V2Pd3 (I4/mmm); PBEsol; compression modulus: 214 GPa
Cd4Sn2SeTe5 (P3m1); MACE-MPA-0 (machine-learned potential); compression modulus: 44 GPa
BaTiSe3 (P4mm); PBEsol; compression modulus: 62 GPa
HfPt7 (Fm-3m); HSE06; compression modulus: 257 GPa
LaYCuZn (F-43m); PET-MAD-S 1.6 (machine-learned potential); compression modulus: 58 GPa
Mg5PdIn (P4/mmm); SG4; compression modulus: 53 GPa
MoTa2W3 (P4/mmm); EAM (force field); compression modulus: 256 GPa
Sr3NF3 (P21/m); PBEsol; compression modulus: 56 GPa
HfPdGe (Pnma); r2SCAN; compression modulus: 171 GPa
CsRbP2F8 (C2); r2SCAN; compression modulus: 15 GPa
MnCoNi3 (Cm); MEAM (force field); compression modulus: 185 GPa
BaSrNF (R3m); PET-MAD-S 1.6 (machine-learned potential); compression modulus: 51 GPa